First-principles data

When a (11-20) slab of trigonal GaAlAs2 (P3m1, No. 156) (slab thickness = 10.1 Å) is calculated with MACE-MPA-0+D3(BJ) (machine-learned potential), the E_surf is 0.81 J/m2.